Computed values

CsRbIn2O2 in Cm, (010) surface, 5.3 Å film by r²SCAN+D3(BJ)-ATM (remark: doubtful: the cells may differ in a second way, such as a distortion that only some of them made, so their differences needn't come from the stated change) -> surface energy 0.37 J/m²
tetragonal GaAlTl2Se4 in I-42m, No. 121 by MS0 (remark: doubtful: the cell and its end members may not have kept one structure) -> energy of mixing from TlGaSe2 and TlAlSe2 in the I4/mcm structure 0.113 meV/atom
orthorhombic Ba3SiO (001) surface in Pnma, No. 62, 7.4 Å thick by HISS -> electron affinity 1.42 eV
orthorhombic W9VNbTa in Imm2, No. 44 by SOGGA11 -> volume 16.2 Å³ per atom
AgZnPO4 in I-4 by HSE -> calculated band gap 3.80 eV
tetragonal SnZn3Ag12 in P4/mmm, No. 123, neutral interstitial Ar, periodic cell with 32 atoms by GGA-PBEsol -> density of states within about 0.4 eV of the Fermi level 0.276 states/eV per atom
orthorhombic Zn6CoIr in Pmm2, No. 25, neutral vacancy on the Zn sublattice (site 2 of 4), periodic cell with 32 atoms by r²SCAN -> mean outward shift of the defect site's first shell of neighbours -0.053 Å, largest shift of a host atom 0.161 Å
monoclinic Ga2SSe2 (010) surface in Cm, No. 8, 11.3 Å thick by LDA (remark: doubtful: it includes the strain energy of another functional's geometry) -> surface energy 0.41 J/m²
monoclinic Au2Pd6Zr (100) surface in C2/m, No. 12, 8.4 Å thick by r²SCAN -> work function 4.74 eV
Cs4AsP5 in Cm by HSE (remark: doubtful: the cell and its end members may not have kept one structure) -> energy of mixing from Cs2As3 and Cs2P3 in the Fmmm structure 9.973 meV/atom
orthorhombic Sn2InPd8 (001) surface in Immm, No. 71, 18.2 Å thick by HSEsol -> calculated band gap 0.00 eV
orthorhombic PtIr2 (001) surface in Cmcm, No. 63, 9.6 Å thick by r²SCAN -> mean distance to the nearest neighbour 2.657 Å, distance between the film's outermost nuclei 7.734 Å, shortest distance between two atoms 2.623 Å
cubic V2ZrO7 in Pa-3, No. 205 by HSE -> calculated widest gap near the Fermi level 4.054 eV, calculated gap between filled and empty levels 4.054 eV [observed: optical gap 2.05 eV (ceramic, 298 K, UV-vis absorption)]
tetragonal Bi4Y5Se (100) surface in I4/m, No. 87, 4.8 Å thick by GGA-PBEsol -> surface energy 0.85 J/m²
monoclinic GaAlIn3PAs4 in C2, No. 5 by HSE -> density 5.048 g/cm³, mean distance to the nearest neighbour 2.513 Å, lattice constant a 5.865 Å, lattice constant b 29.53 Å, lattice constant c 5.865 Å, β of the conventional cell 90.14 °
NbW2Mo2S10 in Cm by HSEsol -> calculated band gap 0.00 eV
trigonal SrBaLi2Sb2 in P-3m1, No. 164 by GGA-PBEsol -> lowest optical phonon at the zone centre (negative if imaginary) 65.51 cm⁻¹
monoclinic CdPb4SeS2Te2 in C2/m, No. 12 by SevenNet-0 (machine-learned potential) -> bulk modulus 41 GPa
orthorhombic Ga2In2PAs3 in Fmm2, No. 42, neutral vacancy on the Ga sublattice, 32-atom supercell, elemental reference states by MACE-MPA-0 (machine-learned potential) -> defect formation energy 2.40 eV
ZnTe in Pmmn by BEEF-vdW -> energy of formation -0.39 eV per atom [observed: ZnTe (F-43m): formation enthalpy -28.1 kcal/mol (298 K)]
rhombohedral AlPtCoTi in R3m, No. 160, substitutional Nb on the Ti site, on 1 of 8 sublattice sites by GGA-PBEsol (remark: doubtful) -> net spin moment of the cell 0.099 μB, largest spin moment on one atom 1.234 μB
cubic Mo3W in Pm-3n, No. 223, neutral Mo on the W site, periodic cell with 32 atoms by r²SCAN -> density of states within about 0.4 eV of the Fermi level 0.558 states/eV per atom
rhombohedral Ga2AgAu4La in R-3m, No. 166, substitutional Li on the Ag site, on 1 of 4 sublattice sites by r²SCAN+SOC (remark: doubtful) -> density of states within about 0.4 eV of the Fermi level 0.345 states/eV per atom
monoclinic Sn2GaNb5 (010) surface in C2/c, No. 15, 10.6 Å thick by GGA-PBEsol -> work function 4.37 eV